Calculated properties

two-layer CaPSe3 slab | r2SCAN+rVV10 | normal stiffness: 37.6 GPa/nm | shear stiffness: 13.8 GPa/nm | gap between the layers' outermost nuclei: 3.22 Å
fcc Cu(111)/rhombohedral UO2F2(0001) contact | r2SCAN+rVV10 with HSE06 band edges (remark: this method failed a lab check: a barrier's change between two metals on one substrate) | electron barrier: 0.856 eV | hole barrier: 3.45 eV
cubic VN(100)/orthorhombic YAlO3(001), lattice match 2 | r2SCAN+rVV10 (remark: this method failed a lab check: work of separation) | work of separation: 1.70 J/m²
P63/m Si3N4(10-10) on Fm-3m Xe(111) | r2SCAN+rVV10 | work of separation: 0.204 J/m² | shortest distance across: 3.66 Å | interface dipole: 0.236 eV
cubic TaN(100)/orthorhombic ScSi(111) | r2SCAN+rVV10 | work of separation: 2.45 J/m² | shortest distance across: 2.17 Å | contact potential: -1.26 eV
Fm-3m NdS(100) on Pm-3m LaCd(100), fit 2 | r2SCAN+rVV10 | work of separation: 1.61 J/m² | shortest distance across: 2.86 Å | contact potential: -0.282 eV
cubic GaSb(110)/hexagonal BN(0001) heterostructure | r2SCAN+rVV10 with HSE06 band edges | valence offset (film less substrate): 2.19 eV | conduction offset (film less substrate): -2.72 eV
monoclinic ZnWO4(110)/orthorhombic BaMgF4(010) | r2SCAN+rVV10 | work of separation: 0.598 J/m² | shortest distance across: 2.01 Å | interface dipole: 0.545 eV